{"compound": "bare Ru(0001) against amorphous Si3N4 having 4.3 NH2 and 4.3 NH sites per nm²", "system": "initial uptake of bis(acetylacetonato)dioxomolybdenum with no inhibitor, 10 Pa precursor partial pressure", "method": "transition-state theory on r²SCAN+rVV10 (no better than guessing on published processes)", "remark": "this method missed its lab check on sticking probabilities; first steps on ideal surfaces, not a film's selectivity; one patch of a glass that a learned potential made; the slab has a lower form; this approach missed its lab check on selectivity; uptake on Ru(0001) may be too high; uptake on Si3N4 may be too low", "base-10 logarithm of the uptake rate on Ru(0001) relative to Si3N4 at 150 °C": 1.2, "base-10 logarithm of the uptake rate on Ru(0001) relative to Si3N4 at 250 °C": 2.2, "base-10 logarithm of the uptake rate on Ru(0001) relative to Si3N4 at 350 °C": 3.0}